First-principles data

Compound & Symmetry & Case & measured & Theory & Remark & Result \\
\hline
HfSn3S8 & C2/m & sheet, 1 layer & - & r2SCAN+D3(BJ) & - & heat of formation -0.81 eV atom⁻¹ \\
monoclinic ordered TiGe0.5Si1.5 & No. 3 & Bi_Ge defect (site 1 of 2), site fraction 1/6 & - & MACE-MPA-0 (machine-learned potential) & - & energy of substitution 1.95 eV \\
hexagonal Au3Ag5 & No. 187 & neutral V_Ag defect (site 2 of 3), supercell size: 24 atoms & - & PBE & - & average nearest-neighbor outward relaxation at the defect site -0.035 Å; max. displacement of host atoms 0.042 Å \\
B1 AgCl & - & (001) surface plane, 8.4 Å thick & AgCl (Fm-3m): ionisation energy = 6 eV (photoemission threshold) & HSE06@PBE & - & E_vac − E_VBM 6.72 eV \\
rhombohedral ScGaAlInO6 & No. 146 & Pb_Sc defect, site fraction 1/4 & - & r2SCAN & - & unit-cell parameter a 5.197 Å; c-axis length 13.53 Å; doped-site bond distance d_avg, averaged over the 6 nearest neighbours 2.321 Å; change in average atomic volume 1.430 % \\
Mg4CdO5 & Immm & (010) surface, 4.3 Å film & - & LDA & - & CBM depth below vacuum 3.14 eV \\
rhombohedral CSi3 & No. 160 & (11-20) surface plane, 4.9 Å thick & - & PBEsol & - & surface energy γ 1.18 J m-2 \\
trigonal Mo2SSe2Te & No. 156 & P_Te defect (site 2 of 2), site fraction 1/6 & - & MACE-MPA-0+D3(BJ) (machine-learned potential) & - & energy of substitution -0.06 eV \\
Hf2ZrS5Te & - & sheet & - & LDA & - & E_vac − E_VBM 5.41 eV \\
NbWS2Se2 & - & As_Se defect (next to 2 Nb and 1 W) in a sheet, doped with 25% arsenic, biaxially strained in-plane by +1.6% & - & PBE & doubtful & work function Φ 5.51 eV \\
AlCl3 & - & Se_Cl defect in a sheet, doped with 16.7% selenium, biaxially strained in-plane by +1% & - & PBEsol+D3(BJ) & doubtful & E_vac − E_VBM 6.84 eV \\
trigonal MgSnN2 & No. 156 & (11-20) surface plane, 6.8 Å thick & - & LAK & - & E_vac − E_VBM 5.43 eV \\